{"formula": "InBi", "sg": "Pnnm", "xc": "DFT (PBEsol)", "total magnetic moment per atom [μB per atom]": 0.0}
{"formula": "Na2NiIn2O5", "sg": "R3m", "xc": "r2SCAN+U", "total magnetic moment per atom [μB per atom]": 0.0}
{"formula": "Ge2Si", "sg": "C2", "xc": "r2SCAN meta-GGA", "total magnetic moment per atom [μB per atom]": 0.0}
{"formula": "Zn2Ga3Ge5", "sg": "P2/c", "xc": "r2SCAN meta-GGA", "total magnetic moment per atom [μB per atom]": 0.0}
{"formula": "PbAu2O5", "sg": "Pmn2_1", "xc": "r2SCAN+rVV10", "total magnetic moment per atom [μB per atom]": 0.0}
{"formula": "PdTiS2", "sg": "P3m1", "xc": "r2SCAN+rVV10", "total magnetic moment per atom [μB per atom]": 0.0}
{"formula": "Zr7C2", "sg": "P-3m1", "xc": "r2SCAN meta-GGA", "total magnetic moment per atom [μB per atom]": 0.0}
{"formula": "Cu3MoO6", "sg": "P-1", "xc": "r2SCAN meta-GGA", "remark": "the magnetic order is undecided", "total magnetic moment per atom [μB per atom]": 0.1}